Cs4La3YO8 (No. 166) | r2SCAN | me*: 0.57 mₑ
Cs2PbV3F12 (No. 12) | r²SCAN+U | me*: 6.70 mₑ
RbNaCN2 (No. 13) | r2SCAN | me*: 0.68 mₑ
SrGeAs2 (No. 15) | r²SCAN+rVV10 | me*: 0.41 mₑ
NaIn2AcBr6 (No. 146) | r²SCAN+rVV10 | me*: 1.60 mₑ
Cs2Rb3KH6 (C2/m) | r²SCAN+rVV10 | me*: 0.56 mₑ
ErYO2Se (No. 156) | r2SCAN | me*: 0.65 mₑ
AcIBrF (R3m) | r²SCAN+rVV10 | me*: 0.72 mₑ
GeAs4Se7 (No. 164) | r²SCAN+rVV10 | me*: 0.25 mₑ
C5H4O2 (Pna21) | r²SCAN+rVV10 | me*: 2.50 mₑ
Ba3CrZr2O9 (No. 12) | r²SCAN+U | me*: 1.30 mₑ
ordered Na0.5Li0.5AgCl2 (No. 31) | r²SCAN+rVV10 | me*: 0.33 mₑ
K3SbBr2F6 (No. 12) | r2SCAN | me*: 1.20 mₑ
FeSbF4 (No. 12) | r²SCAN+U | me*: 0.27 mₑ
C18H20N6O10 (No. 5) | r²SCAN+rVV10 | me*: 4.80 mₑ
C2H30MgO18S2 (No. 148) | r²SCAN+rVV10 | me*: 0.57 mₑ
Ca3Fe2Re2O12 (P1) | r²SCAN+U | me*: 3.60 mₑ
PrCuSe2 (No. 14) | r2SCAN | me*: 0.36 mₑ
CuPtTaO6 (No. 102) | r2SCAN | me*: 6.10 mₑ
ordered Ga0.5Al0.5CrO3 (No. 146) | r²SCAN+U | me*: 2.50 mₑ
Li3Sc2PuSe6 (No. 12) | r2SCAN | me*: 12.00 mₑ
LaBiS3 (No. 14) | r²SCAN+rVV10 | me*: 1.30 mₑ
Tl4SiSe4 (No. 15) | r²SCAN+rVV10 | me*: 0.61 mₑ
ZrMoO4 (No. 141) | r²SCAN+U | me*: 1.10 mₑ
Rb2TeO4 (No. 40) | r2SCAN | me*: 0.65 mₑ
PtVSe4 (Cm) | r²SCAN+rVV10 | me*: 0.92 mₑ
Cu2InO4 (I41/a) | r2SCAN | me*: 1.40 mₑ
Zn2SiO4-III (No. 62) | r2SCAN | me*: 0.38 mₑ
Ba4LaCrTi4O15 (No. 65) | r²SCAN+U | me*: 1.70 mₑ
Cs3NaU3Se8 (R-3m) | r²SCAN+rVV10 | me*: 4.60 mₑ
TaWTeSe3 (No. 6) | r²SCAN+rVV10 | me*: 0.84 mₑ
RbSnSe2S (P-1) | r²SCAN+rVV10 | me*: 0.56 mₑ